wurtzite gallium nitride, N-site As next to Ga-site Sc (As_N–Sc_Ga), charge +2, spin 1, about Cs symmetry, nucleus: Ga with 3 N at 1.89 to 1.91 Å and 1 As at 2.39 Å, 2.39 Å from the atom with the most spin
functional: DD-PBE0 on HSE06 geometries
remark: the isotropic part lacks core polarization
isotropic hyperfine parameter a(⁶⁹Ga): -64.6 MHz
b(⁶⁹Ga) (axial hf term, A∥ = a + 2b): 12.7 MHz